Calculated properties

According to LDA, a (110)-oriented tetragonal BiRuSc2 surface in P4/mmm, #123 (film thickness 6.9 Å) (remark: doubtful) has a density of states within about 0.2 eV of the Fermi level of 0.775 states/eV per atom.